Simulation summary

- amorphous InGaZnO4, O atom (bonded to 1 Ga and 2 Zn; 2.77 Å from the defect) at an O vacancy holding one H (charge +1; as H on metal; the missing O was bonded to 1 Ga and 2 Zn; nearest metals Zn at 1.8 Å, Zn at 2.6 Å, Ga at 3.5 Å, Zn at 3.6 Å and Zn at 3.6 Å): HSE06 on r2SCAN geometries (remark: such values missed their lab check; a learned potential made the glass; includes a lasting rearrangement of the glass) ¹⁷O QCC (C_Q) 4.29 MHz